We ran PBEsol on the band of the rock of CH3 bonded to C (mixed with the rock of CH2 bonded to two C; rock of CH2 bonded to C and Si; one mode per cell) at the reacting site after the step Si-H* + Si(nPr)(OMe)3 → Si-Si(nPr)(OMe)2* + MeOH on H-passivated Si(100)-2×1 surface made up of H–Si–Si–H dimers (lateral cell size 1.2 nm²) (remark: not checked against measurements; the product may have lower forms; rough, from few k-points) and found that its infrared intensity (per cell, summed over both in-plane directions) is 16 km/mol. When the band of the antisymmetric deformation of CH3 bonded to Si (6 modes per cell) at the reacting site after the step O-H* + SiMe3(NMe2) → O-SiMe3* + HNMe2 on amorphous HfO2 surface model (OH coverage = 6.7 nm⁻²) (lateral cell size 1.2 nm²) is calculated with PBEsol (remark: not checked against measurements; one small patch, and a learned potential made the glass; the product may have lower forms; rough, from few k-points), the infrared intensity (per cell, summed over both in-plane directions) is 11 km/mol. When the band of the O-H stretch of weakly hydrogen-bonded OH bonded to Si (the lower in wavenumber of 2 such; 2 modes per cell) at the reacting site before the step O-H* + SiMe3Cl → O-SiMe2Cl* + CH4 on α-cristobalite SiO2(101) with 4.9 single silanols per nm² (1.6 nm² cell) is calculated with rev-vdW-DF2 (remark: not checked against measurements), the infrared intensity (per cell, field normal to the surface) is 34 km/mol. We ran rev-vdW-DF2 on the band of the rock of CH3 bonded to N (mixed with the antisymmetric deformation of CH3 bonded to N; the highest in wavenumber of 3 such; 3 modes per cell) at the reacting site after the step Ge-H* + Hf(NMe2)4 → Ge-Hf(NMe2)3* + HNMe2 on H/Ge(111) at 1 ML coverage (one H atop each surface Ge) (lateral cell size 1.2 nm²) (remark: not checked against measurements; the product may have lower forms) and found that its infrared intensity (per cell, field normal to the surface) is 11 km/mol.